First-principles data

formula  case  method  remark  result
gaseous YCp(SH)  name: (cyclopentadienyl)(sulfanyl)yttrium  ωB97M-V//ωB97X-D3(BJ)  not checked against measurements  adiabatic IP 5.40 eV
gaseous Se(NH2)(NEt2)  name: amido(diethylamido)selenium  PBE0-D3(BJ)//ωB97X-D3(BJ)  not checked against measurements; the ion is at best metastable  adiabatic IP 7.07 eV; adiabatic electron affinity EA_ad -0.01 eV; VDE (anion) 1.53 eV
gaseous NMe2  name: dimethylaminyl radical  PBE0-D3(BJ)//ωB97X-D3(BJ)  not checked against measurements  adiabatic ionisation energy to the rearranged cation 5.89 eV
gaseous Ni(OH)(iPr-amd)  name: (N,N'-diisopropylacetamidinato)(hydroxo)nickel  r²SCAN-D4//ωB97X-D3(BJ)  not checked against measurements; a ground state's spin is unsure  adiabatic IP 7.00 eV
gaseous Mn(CO)(SMe2)  name: carbonyl(dimethyl sulfide)manganese  ωB97M-V//ωB97X-D3(BJ)  not checked against measurements; spin-contaminated  adiabatic IP 5.05 eV